Simulation summary

orthorhombic intermetallic Sc5Ir6Ga [Immm, No. 71]
functional: r²SCAN
bulk modulus: 189 GPa

tetragonal NaRuIrP2 (sodium ruthenium iridium phosphide) [I-4m2, No. 119]
functional: r²SCAN
computed band gap: 0.00 eV